| Formula | Case | Functional | Remark | Franck–Condon (vertical) transition level from charge 0 to -1, above E_v of a-La₂O₃ [eV] | E(q = -1, geometry of q = 0) − E(q = -1, relaxed geometry) [eV] | Franck–Condon (vertical) transition level from charge -1 to 0, above E_v of a-La₂O₃ [eV] | E(q = 0, geometry of q = -1) − E(q = 0, relaxed geometry) [eV] | Mass-weighted distortion ΔQ (0/-1) [amu^½ Å] |
|---|---|---|---|---|---|---|---|---|
| V_O near the a-La₂O₃/a-SiO₂ interface | layer: amorphous La₂O₃, distance from interface 1: 2.4 Å, bonded atoms: 3 La | HSE | one site in one model; the glass itself may hold the carrier; this method missed its lab check; includes rebonding | 4.91 | 0.59 | 3.62 | 0.70 | 6.0 |